At the HSE06+D3(BJ) level, Hg3GeSe4 (C2) (remark: doubtful) shows a conduction-band effective mass of 0.54 mₑ. According to MVS, MgSnSeO6 (P312, trigonal) has a conduction-band effective mass of 0.39 mₑ. At the BEEF-vdW level, AgZnSO4F (C2/c) shows a conduction-band effective mass of 0.47 mₑ. At the rev-vdW-DF2 level, HfSnGe2O8 (Cm, monoclinic) shows a conduction-band effective mass of 0.36 mₑ. At the r2SCAN+rVV10 level, the thallium strontium bromide TlSrBr3 (R3c, rhombohedral) shows a conduction-band effective mass of 1.22 mₑ. At the mTASK level, NaAcPb2Se2S2 (Imm2) shows a conduction-band effective mass of 0.21 mₑ. At the SG4 level, the barium magnesium phosphide BaMg5P4 (P-3m1, trigonal) shows a conduction-band effective mass of 0.39 mₑ. According to DFT-PBEsol, the potassium magnesium silver telluride KMgAgTe2 (I-4m2, tetragonal) has a conduction-band effective mass of 0.15 mₑ. According to r2SCAN+rVV10, AlSnTe3 (P-31m) (remark: doubtful) has a conduction-band effective mass of 0.11 mₑ. At the DFT-HSE06 level, the beryllium mercury zinc selenide Be3Hg2ZnSe6 (P3m1, trigonal) shows a conduction-band effective mass of 0.16 mₑ. According to AM05, Al5P2As3 (Imm2) (remark: doubtful) has a conduction-band effective mass of 0.33 mₑ. At the r2SCAN+rVV10 level, Sr3Hf2PbO9 (P-3m1) shows a conduction-band effective mass of 0.52 mₑ.